First-principles data

With hybrid DFT (HSE06), we obtain for In substituting for Zn in Zn2WO4 (space group C2/c) (1 in 8) a calculated widest DOS gap near the Fermi level E_F of 1.772 eV and a calculated E_LUMO − E_HOMO of 0.000 eV.
With hybrid DFT (HSE06), we obtain for a neutral native phosphorus interstitial (P_i) in InAl2N2P (space group Cm) (cell size N_atoms = 36) a calculated widest DOS gap near the Fermi level E_F of 0.673 eV and a calculated E_LUMO − E_HOMO of 0.000 eV.